1. rock salt AlN with Zn on 8.33% of the cation sites and Sn on 8.33% of the cation sites, stress-free, one quasi-random Al40Zn4Sn4N48 cell: r²SCAN (remark: not checked against measurements) a-axis length 4.122 Å
2. alpha-cristobalite SiO$_2$ (101) surface carrying 4.9 × 10¹⁴ single silanols/cm², band of the torsion of OH bonded to Hf (one mode per cell) at the reacting site after the step O-Hf(OMe)3* + H2O → O-Hf(OH)(OMe)2* + MeOH (earlier: Hf(OMe)4 monomer binds at O-H and loses OMe as MeOH), 1.6 nm² per periodic cell: GGA-PBEsol (remark: not checked against measurements; the product may have lower forms; less sure, as it couples to atoms that were held) IR intensity per cell with the field normal to the surface 15 km/mol
3. acid-assisted hydrolytic rupture of the Si–Br bond in Si(SiH$_3$)$_3$–Br (a cluster mimicking halogen-etched silicon) by the H$_3$O⁺ ion in aqueous media, associative pathway, 3 additional explicit waters, etchant concentration 1 mol/L: r2SCAN-D4/SMD//B3LYP-D4 (remark: this method missed its lab check; the change with temperature is unreliable; rough, as its top isn't a saddle; probably too high, as the hydronium must stay beside the bond) decadic logarithm of the Eyring–Polanyi rate per bond in s⁻¹ at 80 °C with etchant at 1 mol dm⁻³ -1.3, decadic logarithm of the Eyring–Polanyi rate per bond in s⁻¹ at 160 °C with etchant at 1 mol dm⁻³ -0.6
4. ordered Ga$_{0.25}$Al$_{0.75}$P in P-43m, phosphorus-site silicon, alloy with ordered site occupancies: r2SCAN with HSE06 band edges (remark: this method missed its lab check) max. stable charge state q 1 e, q$_{min}$ (lowest stable charge state) -1 e
5. sapphire (alumina), aluminum-site carbon, μ$_{tot}$(q = +3) = 2 μB, μ$_{tot}$(q = +2) = 1 μB: r²SCAN (remark: one charge would lose its carrier to a band; this method missed its lab check) charge-state transition level (3+/2+) referenced to the VBM -0.32 eV, charge-state transition level (3+/2+) under the CBM 7.48 eV
6. rutile TiO2 in P42/mnm, vacancy of Ti, net spin 1 μB at charge -3 and 0 μB at charge -4: DD-r2SCAN (remark: one charge is never the lowest (negative U); depends on the cell's size; from an extrapolated curve; such values missed their lab check) relaxation energy in charge state -3, from the equilibrium geometry of charge state -4 1.35 eV, dimensionless Huang–Rhys coupling constant S for the defect relaxing in charge state -3 from its charge -4 geometry 34
7. unsupported (100) thin film of fluorite-structured CeO$_2$ (Fm-3m) with 6 cation layers, double-sided HCl adsorption, 1 per side per 29 Å² cell: one-shot HSE06 on r2SCAN+rVV10 orbitals and geometries (remark: this method missed its lab check; sensitive to the arrangement of H; the k-mesh can miss a band edge) IP (bulk VBM, average of both sides) 8.77 eV
8. reactant complex (RC) of the protolysis AlH(CH$_3$)$_2$(g) + PH$_3$(g) → Al(CH$_3$)$_2$(PH$_2$)(g) + H$_2$(g), S = 0: r2SCAN-D4//ωB97X-D3(BJ) (remark: not checked against measurements) relative enthalpy ΔH at 298 K (isolated reactants taken as zero) -51.0 kJ/mol